In2AlAs3 in I-4m2, -3% uniaxial strain along [110] by GLLB-SC => calculated smallest direct gap 0.797 eV